Simulation summary

| compound | system | theory | remark | result |
|---|---|---|---|---|
| Ga vacancy near the interface of Al2O3 on GaN(0001) | 6.1 Å into the GaN from interface 1, the Ga face, (0001), of GaN against Al2O3, at a site bonded to 4 N | HSE06 | one site in one model; this method missed its lab check | ε(0/-1) − E_VBM, GaN 1.41 eV; E_CBM(GaN) − ε(0/-1) 1.80 eV; defect level (0/-1) above EV of a-Al2O3 1.78 eV; trap level (0/-1) below EC of a-Al2O3 3.65 eV; ε(-1/-2) − E_VBM, GaN 1.84 eV; E_CBM(GaN) − ε(-1/-2) 1.37 eV |
| an O vacancy near the interface of SiO2 on the polar faces of GaN | 5.8 Å into the amorphous SiO2 from interface 1, the Ga face, (0001), of GaN against SiO2, at a site bonded to 2 Si | TASK | one site in one model; not converged with the cell's size; the same calculation in HSE06 missed its lab check | ε(+2/0) − E_VBM, GaN 2.10 eV |
| an N vacancy near the interface of Si3N4 on the polar faces of GaN | 5.1 Å into the amorphous Si3N4 from interface 1, the Ga face, (0001), of GaN against Si3N4, at a site bonded to 3 Si | HISS | one site in one model; includes a wider rearrangement of the stack; the same calculation in HSE06 missed its lab check | ε(+1/0) − E_VBM, GaN 2.77 eV; ε(0/-1) − E_VBM, GaN 3.38 eV |